Computed values

At the DFT-r2SCAN level, FePd4 (space group C2/m) shows a largest atomic moment of 3.44 μB, a magnetisation of 0.73 T, a size of the spin polarisation at Fermi level of 66 % and a lead of parallel spins over the best other order of 15 meV per magnetic atom.

At the DFT-r2SCAN level, Mn2Pt2SbSe (space group P-4m2, No. 115) shows a largest atomic moment of 4.21 μB, a magnetisation of 0.90 T, a size of the spin polarisation at Fermi level of 67 % and a lead of parallel spins over the best other order of 68 meV per magnetic atom.